Calculated properties

r2SCAN run on interface between V and AlGaSb₂(110) finished: interface energy = 0.790 J/m²
r2SCAN run on interface between NbSi₂ and InAlP₂(110) finished: interface energy = 1.42 J/m²
r2SCAN run on TiN on ZnTe(001) finished: interface energy = 1.50 J/m²
r2SCAN run on interface between Ru and In₂AsP(001) finished: interface energy = 0.615 J/m²
r2SCAN run on interface between Er₃Si₅ and CdS(0001̄) finished: interface energy = -1.44 J/m²
r2SCAN run on interface between Ho and CdS(0001) finished: interface energy = -4.02 J/m²
r2SCAN run on interface between Cd and Ga₂AsP(001) finished: interface energy = 0.667 J/m²
r2SCAN run on interface between NiGe and ZnTe(110) finished: interface energy = 1.12 J/m²
r2SCAN run on interface between V₃Si and SiGe(001) finished: interface energy = 1.06 J/m²
r2SCAN run on interface between Pd and ZnTe(110) finished: interface energy = -0.0602 J/m²
r2SCAN run on TiAl on InGaP2(110) finished: interface energy = -0.399 J/m²